monoclinic ordered Zr₀.₂₅Ti₀.₇₅Si₀.₇₅Ge₀.₂₅ (Pm, monoclinic), neutral Si vacancy defect (site 2 of 3), simulation box of 32 atoms by PBEsol => near-Fermi-level density of states (DOS, window half-width ≈ 0.4 eV) 0.530 states/eV per atom
trigonal Co₃Ni₄Cu (P3m1, trigonal) by r2SCAN => near-Fermi-level density of states (DOS, window half-width ≈ 0.4 eV) 0.966 states/eV per atom, spin polarization near the Fermi level -71.08 %, max. atomic spin moment m_s 1.901 Bohr magnetons
monoclinic Sn₄Ge₂PbSi (Pm, monoclinic) by PBEsol => near-Fermi-level density of states (DOS, window half-width ≈ 0.4 eV) 0.228 states/eV per atom, ΔH_mix relative to Sn₂GeSi (P3m1) and Sn₂GePb (P3m1) -5.813 meV per atom
orthorhombic TaAlB₄ (Pmmm, orthorhombic), Pb on the Al site, 1 out of 4 by PBE => near-Fermi-level density of states (DOS, window half-width ≈ 0.4 eV) 0.245 states/eV per atom
monoclinic TaW₃Mo₂ (Cm, monoclinic) by optB88-vdW => near-Fermi-level density of states (DOS, window half-width ≈ 0.4 eV) 0.460 states/eV per atom
tetragonal PtPd₂ (I4/mmm, tetragonal), neutral Pd vacancy defect, simulation box of 27 atoms by PBE (remark: doubtful) => near-Fermi-level density of states (DOS, window half-width ≈ 0.4 eV) 1.559 states/eV per atom
orthorhombic ordered NbAs₀.₅P₀.₅ (Imm2, orthorhombic) by revPBE => near-Fermi-level density of states (DOS, window half-width ≈ 0.4 eV) 0.276 states/eV per atom
orthorhombic Fe₅Co₄Ni (Cmmm, orthorhombic) by LDA => near-Fermi-level density of states (DOS, window half-width ≈ 0.4 eV) 1.008 states/eV per atom, spin polarization near the Fermi level -63.23 %, max. atomic spin moment m_s 2.647 Bohr magnetons
monoclinic WMo₂VS₈ (Cm, monoclinic) by PBE+D3(BJ) (remark: doubtful) => near-Fermi-level density of states (DOS, window half-width ≈ 0.4 eV) 0.244 states/eV per atom
orthorhombic IrPt₂NiAl₄ (Pmm2, orthorhombic), Cd on the Al site (next to 6 Al, 2 Ir and 6 Pt), 6.25% Cd-doped by PBEsol => near-Fermi-level density of states (DOS, window half-width ≈ 0.4 eV) 0.360 states/eV per atom
rhombohedral diiron trioxide (R3̄c, rhombohedral) by PBEsol => near-Fermi-level density of states (DOS, window half-width ≈ 0.4 eV) 0.765 states/eV per atom, spin polarization near the Fermi level -77.41 %, max. atomic spin moment m_s 0.939 Bohr magnetons [measured: Fe2O3 (α, R-3c): ordered moment = 4.9 μB (for Fe, 4.2 K)]
orthorhombic HfZr₃Ti₂N₆ (Amm2, orthorhombic), O on the N site (site 5 of 6), 16.7% O-doped by PW91 => near-Fermi-level density of states (DOS, window half-width ≈ 0.4 eV) 0.384 states/eV per atom